Simulation summary

Q: What does PET-MAD-S 1.6 (machine-learned potential) give for Cu4ZrLi (No. 216) (shear strain of +3% between the [110] and [001] directions) (remark: without LO-TO splitting)?
A: The top optical phonon is 371 cm-1.

Task: estimate the PET-OMat-S (machine-learned potential) result for Hg3MgSeTe2S (No. 6) (in the MgCd3SeTe2S lattice) (remark: without LO-TO splitting).
Answer: top optical phonon 334 cm-1